{"compound": "LiVN2", "space_group": "Pna21", "method": "r2SCAN", "κL along the highest-κ direction at room temperature (r2SCAN, BTE) [W m-1 K-1]": 15.57}
{"compound": "chalcopyrite CuAlSe2", "method": "r²SCAN+rVV10", "κL along the highest-κ direction at room temperature (r2SCAN, BTE) [W m-1 K-1]": 6.37}